Computed values

| Compound | Case | Method | Remark | Result |
|---|---|---|---|---|
| a-InZnO (In:Zn = 1:1) | O atom (bonded to 2 In and 2 Zn; 2.68 Å from the defect) at an O vacancy (charge +2; the missing O was bonded to 1 In and 3 Zn; nearest metals Zn at 2.3 Å, Zn at 2.3 Å, Zn at 2.5 Å, In at 2.5 Å and Zn at 3.0 Å) | DFT-r2SCAN | such values missed their lab check; a learned potential made the glass | ¹⁷O NMR quadrupolar coupling parameter C_Q -2.35 MHz; quadrupolar asymmetry parameter η$_Q$ 0.87 |
| amorphous In-Zn oxide (In:Zn = 2:1) | O atom (bonded to 2 In and 1 Zn; 3.17 Å from the defect) at interstitial H (charge -1; as H on metal; nearest metals Zn at 1.7 Å, In at 2.0 Å, Zn at 2.7 Å, In at 2.8 Å and In at 3.2 Å) | DFT-r2SCAN | such values missed their lab check; a learned potential made the glass; usually not the lowest form at this charge | ¹⁷O NMR quadrupolar coupling parameter C_Q 2.80 MHz; quadrupolar asymmetry parameter η$_Q$ 0.26 |
| a-InGaZnO (In:Ga:Zn = 3:2:1) | O atom (bonded to 4 In; 3.71 Å from the defect) at an O vacancy holding one H (charge -1; as H on metal; the missing O was bonded to 2 In and 2 Ga; nearest metals Ga at 2.0 Å, In at 2.1 Å, In at 2.2 Å, Ga at 2.2 Å and In at 3.5 Å) | HSE06 on r2SCAN geometries | such values missed their lab check; a learned potential made the glass; metals trap two of the electrons, and in HSE06 such forms are almost never as stable as charge +1 | ¹⁷O NMR quadrupolar coupling parameter C_Q 3.54 MHz |
| a-InGaZnO$_4$ obtained at a quenching rate of 3 K ps⁻¹ | O atom (bonded to 2 In and 2 Zn at 2.00 to 2.24 Å), pristine, quenched model 4 | LAK on r2SCAN geometries | such values missed their lab check; a learned potential made the glass | ¹⁷O NMR quadrupolar coupling parameter C_Q -1.88 MHz |
| a-InGaZnO (In:Ga:Zn = 2:2:1) | O atom (bonded to 2 In and 1 Ga; 2.75 Å from the defect) at interstitial H (charge -1; as a hydroxyl; nearest metals Ga at 2.4 Å, In at 2.6 Å, In at 2.7 Å, In at 3.2 Å and In at 3.2 Å) | HSE06 on r2SCAN geometries | such values missed their lab check; a learned potential made the glass; metals trap two of the electrons, and in HSE06 such forms are almost never as stable as charge +1; includes a lasting rearrangement of the glass | ¹⁷O NMR quadrupolar coupling parameter C_Q 4.47 MHz |
| a-InGaZnO (In:Ga:Zn = 1:3:6) | O atom (bonded to 3 Ga and 1 Zn; to 2 Ga and 1 Zn without the defect; 2.95 Å from the defect) at an O vacancy (charge 0; the missing O was bonded to 1 Ga and 3 Zn; nearest metals Zn at 1.5 Å, Zn at 1.6 Å, Zn at 1.9 Å, Ga at 2.6 Å and Zn at 3.1 Å) | HSE06 on r2SCAN geometries | such values missed their lab check; a learned potential made the glass; includes a lasting rearrangement of the glass | ¹⁷O NMR quadrupolar coupling parameter C_Q -3.91 MHz |
| Ga$_2$O$_3$ in the amorphous state | O atom (bonded to 3 Ga at 1.87 to 2.15 Å), pristine, quenched model 2 | DFT-r2SCAN | such values missed their lab check; a learned potential made the glass | ¹⁷O NMR quadrupolar coupling parameter C_Q 5.01 MHz; quadrupolar asymmetry parameter η$_Q$ 0.05 |
| a-InGaZnO (In:Ga:Zn = 1:1:4) | O atom (bonded to 1 In, 1 Ga and 1 Zn; to 1 In, 1 Ga and 2 Zn without the defect; 3.06 Å from the defect) at an O vacancy (charge +2; the missing O was bonded to 1 In and 3 Zn; nearest metals Zn at 1.9 Å, Zn at 2.1 Å, In at 2.2 Å, Zn at 2.5 Å and Zn at 3.6 Å) | LAK on r2SCAN geometries | such values missed their lab check; a learned potential made the glass | ¹⁷O NMR quadrupolar coupling parameter C_Q 3.37 MHz |
| amorphous In-Ga-Zn oxide (In:Ga:Zn = 5:1:6) | O atom (bonded to 1 In, 1 Ga and 2 Zn at 1.80 to 2.15 Å), defect-free, quenched sample 2 | r2SCAN with semicore states | such values missed their lab check; a learned potential made the glass | ¹⁷O NMR quadrupolar coupling parameter C_Q 2.58 MHz |
| a-InGaO (In:Ga = 1:1) | O atom (bonded to 2 In and 1 Ga; 2.73 Å from the defect) at an O vacancy holding one H (charge -1; as H on metal; the missing O was bonded to 4 In; nearest metals In at 2.1 Å, In at 2.3 Å, In at 2.3 Å, In at 2.6 Å and Ga at 3.1 Å) | HSE06 on r2SCAN geometries | such values missed their lab check; a learned potential made the glass; it may ionize in a larger cell; metals trap two of the electrons, and in HSE06 such forms are almost never as stable as charge +1 | ¹⁷O NMR quadrupolar coupling parameter C_Q 6.18 MHz |
| a-InZnO (In:Zn = 1:2) | O atom (bonded to 2 In and 3 Zn; 3.07 Å from the defect) at interstitial H (charge +1; as a hydroxyl; nearest metals Zn at 2.5 Å, In at 2.5 Å, In at 2.7 Å, In at 2.7 Å and In at 2.8 Å) | DFT-r2SCAN | such values missed their lab check; a learned potential made the glass | ¹⁷O NMR quadrupolar coupling parameter C_Q 2.67 MHz; quadrupolar asymmetry parameter η$_Q$ 0.60 |
| amorphous In-Ga-Zn oxide (In:Ga:Zn = 4:1:1) | O atom (bonded to 4 In; 2.92 Å from the defect) at interstitial H (charge +1; as a hydroxyl; nearest metals In at 2.7 Å, Ga at 2.7 Å, In at 2.7 Å, In at 2.8 Å and In at 2.9 Å) | LAK on r2SCAN geometries | such values missed their lab check; a learned potential made the glass | ¹⁷O NMR quadrupolar coupling parameter C_Q 1.03 MHz |